{"compound": "Bi4S5Te", "space_group": "C2/m", "method": "PET-OMAD-S (machine-learned potential)", "polycrystalline shear modulus in the Voigt-Reuss-Hill approximation [GPa]": 13.35, "isotropic Young's modulus in the Voigt–Reuss–Hill (VRH) scheme [GPa]": 32.92, "VRH Poisson's ratio": 0.233, "polycrystalline longitudinal sound velocity [km s⁻¹]": 2.488, "transverse sound velocity vt of the polycrystalline aggregate [km s⁻¹]": 1.468, "Debye characteristic temperature from elastic data [K]": 155.7}
{"compound": "ZnScGaSe2STe", "space_group": "P1", "method": "PBEsol", "polycrystalline shear modulus in the Voigt-Reuss-Hill approximation [GPa]": 10.13, "isotropic Young's modulus in the Voigt–Reuss–Hill (VRH) scheme [GPa]": 27.16, "Γ-point frequency of the computational cell's topmost phonon branch [cm-1]": 338.9, "formation energy referenced to the P1 phases of ZnScGaSe3Te and ZnScGaS3Te [meV per atom]": 4.050, "VRH Poisson's ratio": 0.340, "polycrystalline longitudinal sound velocity [km s⁻¹]": 3.058}
{"compound": "CaAl2P2", "space_group": "R-3m", "method": "SevenNet-0 (machine-learned potential)", "polycrystalline shear modulus in the Voigt-Reuss-Hill approximation [GPa]": 33.20, "isotropic Young's modulus in the Voigt–Reuss–Hill (VRH) scheme [GPa]": 86.76, "elastic stiffness constant C11 [GPa]": 136.7, "elastic stiffness constant C12 [GPa]": 57.54, "elastic stiffness constant C13 [GPa]": 44.71, "elastic stiffness constant C33 [GPa]": 111.4}
{"compound": "AgZnInSe3", "space_group": "Cm", "method": "PET-OMat-S (machine-learned potential)", "polycrystalline shear modulus in the Voigt-Reuss-Hill approximation [GPa]": 16.68, "isotropic Young's modulus in the Voigt–Reuss–Hill (VRH) scheme [GPa]": 44.78, "VRH Poisson's ratio": 0.342, "polycrystalline longitudinal sound velocity [km s⁻¹]": 3.603, "transverse sound velocity vt of the polycrystalline aggregate [km s⁻¹]": 1.765, "Debye characteristic temperature from elastic data [K]": 196.4}